crystal	system	theory	remark	result
near-surface H diffusion into the Si-terminated PtSi(011) slab	axes b < a < c, 1.3 H atoms/nm², from its most stable site up to 2.37 Å deep to that 2.37 to 4.73 Å deep, no tunneling	RPBE + harmonic transition-state theory on rescaled rev-vdW-DF2 geometries and vibrations	not checked against measurements; a host atom moved far off its site; a lower route may have been missed	log₁₀ rate constant (s⁻¹) at 200 °C 4.7; log₁₀ rate constant (s⁻¹) at 300 °C 6.2; log₁₀ rate constant (s⁻¹) at 400 °C 7.2
outward hopping of atomic C at the Ru(0001) facet	1.7 C atoms/nm², from its most stable site up to 2.15 Å deep to that on the surface	BEEF-vdW + harmonic transition-state theory on rescaled rev-vdW-DF2 geometries and vibrations	-	log₁₀ rate constant (s⁻¹) at 200 °C 8.7; log₁₀ rate constant (s⁻¹) at 300 °C 9.4; log₁₀ rate constant (s⁻¹) at 400 °C 10.0
the gas-phase reaction Al(N(CH3)2)2(dmap) → Al(CH3N(CH3)CH2CH(CH2)O)(N(CH3)2) + HN(CH3)2	dmap: 1-dimethylamino-2-propoxide	transition-state theory on ωB97M-V//PBE0-D3(BJ) with Lindemann falloff	this method missed its lab check on main-group rates	log₁₀ of the unimolecular rate constant k_uni (s⁻¹) at 300 °C in 100 Pa of N₂ -7.5
amorphous Al2SiO5	reaction Si-O + HF → Si-F + H-O of one molecule with one Si-O bond, at one 1.57 Å bond picked for a low transition state, with the attacked Si bonded to 4 O, and the leaving O to 1 Si and 1 Al at an angle of 121° to the bond	transition-state theory on r2SCAN+rVV10	not checked against measurements; a learned potential made the glass; other bonds change too; the search is unsure in glasses with a metal; rough, as the saddle's unstable mode wasn't resolved; the attacked bond doesn't fully break; no tunnelling or back reaction	intrinsic rate constant at 400 °C with the molecule in place at the bond (log10 of the value in s⁻¹) 12.0; base-10 logarithm of the per-bond reaction rate in s⁻¹ under equilibrium with the gas phase (p = 1 bar, T = 400 °C) 6.9; intrinsic rate constant at 900 °C with the molecule in place at the bond (log10 of the value in s⁻¹) 12.2; base-10 logarithm of the per-bond reaction rate in s⁻¹ under equilibrium with the gas phase (p = 1 bar, T = 900 °C) 6.1
glassy phosphosilicate network of composition Si₃₂P₄O₇₄ with 0.125 P atoms per Si	reaction Si-O + H2O → Si-OH + H-O of one molecule with one Si-O bond, at one 1.62 Å bond picked for a low transition state, with the attacked Si bonded to 4 O, and the leaving O to 2 Si at an angle of 132° to the bond	transition-state theory on r2SCAN+rVV10	not checked against measurements; the glass is a bond-switching model; may be several orders of magnitude too high; no tunnelling or back reaction	intrinsic rate constant at 25 °C with the molecule in place at the bond (log10 of the value in s⁻¹) 0.9; base-10 logarithm of the per-bond reaction rate in s⁻¹ under equilibrium with the gas phase (p = 1 bar, T = 25 °C) 0.8
amorphous SiO2	reaction Si-O + HCl → Si-Cl + H-O of one molecule with one Si-O bond, at one 1.63 Å bond picked for a low product, with the attacked Si bonded to 4 O, and the leaving O to 2 Si at an angle of 143° to the bond	transition-state theory on r2SCAN+rVV10	not checked against measurements; a learned potential made the glass; may be several orders of magnitude too high; no tunnelling or back reaction	intrinsic rate constant at 25 °C with the molecule in place at the bond (log10 of the value in s⁻¹) -11.3; base-10 logarithm of the per-bond reaction rate in s⁻¹ under equilibrium with the gas phase (p = 1 bar, T = 25 °C) -11.4
gas-phase reaction AlHBr2 → AlBr + HBr	-	transition-state theory on ωB97M-V//PBE0-D3(BJ) with Lindemann falloff	this method missed its lab check on main-group rates	log₁₀ of the unimolecular rate constant k_uni (s⁻¹) at 300 °C in 100 Pa of N₂ -12.6
inward S diffusion at Al-terminated θ-CuAl₂(001)	1.4 S atoms/nm², from its most stable site on the surface to that 2.15 to 5 Å deep	rev-vdW-DF2 + harmonic transition-state theory	not checked against measurements; rough, as the saddle is mainly a motion of other atoms	log₁₀ rate constant (s⁻¹) at 200 °C -25.1; log₁₀ rate constant (s⁻¹) at 300 °C -18.5; log₁₀ rate constant (s⁻¹) at 400 °C -13.9
gas-phase reaction Al(C2H5)2(CH3) → AlH(C2H5)(CH3) + C2H4	-	transition-state theory on r2SCAN-D4//PBE0-D3(BJ) with Lindemann falloff	the same calculation in ωB97M-V missed its lab check on main-group rates; the saddle lies below the separated products	log₁₀ of the unimolecular rate constant k_uni (s⁻¹) at 300 °C in 100 Pa of N₂ 2.3
non-crystalline ZrSiO₄	reaction Si-O + H2O → Si-OH + H-O of one molecule with one Si-O bond, at one 1.62 Å bond picked for a low product, with the attacked Si bonded to 4 O, and the leaving O to 1 Si and 2 Zr at angles of 90° and 171° to the bond	transition-state theory on r2SCAN+rVV10	not checked against measurements; a learned potential made the glass; other bonds change too; may be several orders of magnitude too high; the search is unsure in glasses with a metal; includes the molecule's move from another atom, where it may react more easily; the attacked bond doesn't fully break; a higher saddle may lie on the way; no tunnelling or back reaction	intrinsic rate constant at 25 °C with the molecule in place at the bond (log10 of the value in s⁻¹) -2.2
outward diffusion of H at the Al-terminated Al3Ta(110) surface	the most weakly bound atom of an adsorbed layer of 10.0 H atoms/nm² (7 per cell), with the others left on the surface, from its most stable site 2.15 to 5 Å deep to that up to 2.15 Å deep, no tunneling	r2SCAN+rVV10 + harmonic transition-state theory on rescaled rev-vdW-DF2 geometries and vibrations	not checked against measurements; a lower route may have been missed	log₁₀ rate constant (s⁻¹) at 200 °C 2.1; log₁₀ rate constant (s⁻¹) at 300 °C 4.1; log₁₀ rate constant (s⁻¹) at 400 °C 5.5
a-SiCN:H (39 at.% H, Si₃₆N₂₂C₂₈H₅₄)	reaction Si-N + CH3OH → Si-OCH3 + H-N of one molecule with one Si-N bond, at one 1.76 Å bond picked as typical, with the attacked Si bonded to 4 N, and the leaving N to 1 H and 2 Si at angles of 112° and 113° to the bond	transition-state theory on r2SCAN+rVV10	not checked against measurements; the glass is a bond-switching model; may be several orders of magnitude too high; the highest of 2 saddles; no tunnelling or back reaction	intrinsic rate constant at 25 °C with the molecule in place at the bond (log10 of the value in s⁻¹) -39.6; base-10 logarithm of the per-bond reaction rate in s⁻¹ under equilibrium with the gas phase (p = 1 bar, T = 25 °C) -39.6